First-principles data

Ti5Si3C (space group P63/mcm) by r2SCAN → resistivity at 300 K (a) 89 μΩ cm, resistivity at 300 K (c) 37 μΩ cm
MgRhIr2 (space group Imm2) by PBEsol with spin–orbit coupling → resistivity at 300 K (a) 8.0 μΩ cm, resistivity at 300 K (b) 22 μΩ cm, resistivity at 300 K (c) 15 μΩ cm
Cu3Si (space group Cmmm) by r2SCAN → resistivity at 300 K (a) 7.1 μΩ cm, resistivity at 300 K (b) 7.1 μΩ cm, resistivity at 300 K (c) 6.1 μΩ cm; vs measured: Cu3Si (phase not stated): resistivity 53 μΩ cm (film, 293 K)
ZrIrSi (space group Pnma) by PBEsol with spin–orbit coupling → resistivity at 300 K (a) 120 μΩ cm, resistivity at 300 K (b) 94 μΩ cm, resistivity at 300 K (c) 70 μΩ cm
Cu3Ag (space group P4/nmm) by r2SCAN → resistivity at 300 K (a) 2.4 μΩ cm, resistivity at 300 K (c) 2.6 μΩ cm
HoRh2Ge2 (space group I4/mmm) by r2SCAN → resistivity at 300 K (a) 41 μΩ cm, resistivity at 300 K (c) 17 μΩ cm
SrYPt2As2 (space group P63/mmc) by r2SCAN → resistivity at 300 K (a) 22 μΩ cm, resistivity at 300 K (c) 270 μΩ cm
LaNi2In (space group Pmma) by r2SCAN → resistivity at 300 K (a) 30 μΩ cm, resistivity at 300 K (b) 29 μΩ cm, resistivity at 300 K (c) 44 μΩ cm
Ni5Pt3 (space group P4/mmm) by PBEsol → resistivity at 300 K (a) 3.9 μΩ cm, resistivity at 300 K (c) 5.3 μΩ cm
CaCu4Al (space group Cmmm) by r2SCAN → resistivity at 300 K (a) 13 μΩ cm, resistivity at 300 K (b) 7.7 μΩ cm, resistivity at 300 K (c) 6.8 μΩ cm
BaMg4In8 (space group I4/mmm) by r2SCAN → resistivity at 300 K (a) 19 μΩ cm, resistivity at 300 K (c) 19 μΩ cm
LaAgSb2 (space group P4/nmm) by r2SCAN → resistivity at 300 K (a) 20 μΩ cm, resistivity at 300 K (c) 420 μΩ cm
Ba2PdCuP2 (space group P-6m2) by r2SCAN → resistivity at 300 K (a) 21 μΩ cm, resistivity at 300 K (c) 12000 μΩ cm
NiAs-type NiPo by PBEsol with spin–orbit coupling → resistivity at 300 K (a) 22 μΩ cm, resistivity at 300 K (c) 21 μΩ cm
HfPdGa (space group P-62c) by PBEsol with spin–orbit coupling → resistivity at 300 K (a) 590 μΩ cm, resistivity at 300 K (c) 94 μΩ cm
Ca2In (space group Pnma) by r2SCAN → resistivity at 300 K (a) 84 μΩ cm, resistivity at 300 K (b) 110 μΩ cm, resistivity at 300 K (c) 170 μΩ cm
Nb5N6 (space group P63/mcm) by r2SCAN → resistivity at 300 K (a) 160 μΩ cm, resistivity at 300 K (c) 140 μΩ cm
Ti2Ta2In (space group I4/mmm) by r2SCAN → resistivity at 300 K (a) 22 μΩ cm, resistivity at 300 K (c) 170 μΩ cm
DyRhIn5 (space group P4/mmm) by r2SCAN → resistivity at 300 K (a) 13 μΩ cm, resistivity at 300 K (c) 19 μΩ cm
Ho3Pd4Ge4 (space group Immm) by r2SCAN → resistivity at 300 K (a) 52 μΩ cm, resistivity at 300 K (b) 96 μΩ cm, resistivity at 300 K (c) 91 μΩ cm
La3GdO (space group Pm-3m) by PBEsol → resistivity at 300 K (a) 39 μΩ cm, resistivity at 300 K (b) 52 μΩ cm, resistivity at 300 K (c) 52 μΩ cm
LaZn3Ge (space group Cmcm) by r2SCAN → resistivity at 300 K (a) 19 μΩ cm, resistivity at 300 K (b) 20 μΩ cm, resistivity at 300 K (c) 24 μΩ cm
SmRu2B2 (space group Fddd) by r2SCAN → resistivity at 300 K (a) 120 μΩ cm, resistivity at 300 K (b) 40 μΩ cm, resistivity at 300 K (c) 44 μΩ cm
Ta4NiP (space group P4/mcc) by r2SCAN → resistivity at 300 K (a) 79 μΩ cm, resistivity at 300 K (c) 38 μΩ cm